Calculated properties

Q: What does r2SCAN+rVV10 give for Na2ZnBr4 (space group Pc)?
A: The formation energy is -1.4 eV per atom.

Task: estimate the r2SCAN+rVV10 result for Na3(BF4)F2 (space group I-4, #82).
Answer: formation energy -3.0 eV per atom

Task: estimate the r2SCAN+rVV10 result for tetragonal PtO.
Answer: formation energy -0.4 eV per atom
When it is measured, the formation enthalpy is -71.2 kJ/mol (298 K).

Task: estimate the r2SCAN meta-GGA result for AcPd (space group Cmcm).
Answer: formation energy -0.8 eV per atom

Task: estimate the r2SCAN+rVV10 result for TaSe2S (space group P21/m).
Answer: formation energy -0.8 eV per atom

Task: estimate the r2SCAN meta-GGA result for Th(SO4)2 (space group P4/nnc, #126).
Answer: formation energy -2.3 eV per atom
As measured, Th(SO4)2 (phase not stated) has a formation enthalpy of -632 kcal/mol (298 K).

Q: What does r2SCAN meta-GGA give for LiCuS4 (space group P2_1/c, #14)?
A: The formation energy is -0.4 eV per atom.

Q: What does r2SCAN meta-GGA give for CsPbAsO4 (space group C2, #5)?
A: The formation energy is -1.6 eV per atom.